amorphous In-Ga oxide (In:Ga = 1:1), O atom (bonded to 1 In and 2 Ga; 2.49 Å from the defect) at an O vacancy with one H 2.1 Å away (charge -1; as H on metal; the missing O was bonded to 1 In and 2 Ga; the metals nearest to the vacant site are Ga at 1.4 Å, In at 1.7 Å, Ga at 2.5 Å, Ga at 3.4 Å and Ga at 3.4 Å); LAK on r2SCAN geometries (remark: such values missed their lab check; a learned potential made the glass; the structure isn't a minimum in HSE06; metals trap two of the electrons, and in HSE06 such forms are almost never as stable as charge +1); ¹⁷O quadrupolar coupling constant C_Q: 5.57 MHz